First-principles data

DFT (PBEsol) gives Ti4Nb2C3N3 in Pm a DOS near EF (about ±0.4 eV) of 0.335 states/eV per atom.
GLLB-SC predicts that Pt₂Ti₂GeSi in R3m, No. 160 has a conduction-band effective mass of 0.58 m0.
rSCAN gives Sb substituting for Si (site 5 of 5) in Si4C in I-4m2 (12.5% Sb) a DOS near EF (about ±0.4 eV) of 0.186 states/eV per atom.
r²SCAN+D3(BJ) gives In substituting for Cd (next to 4 Te) in Mg2Cd2STe3 in Pmm2 (1 in 8) a theoretical width of the largest electronic gap close to EF of 1.444 eV and a theoretical E_gap (HOMO-LUMO) of 0.000 eV.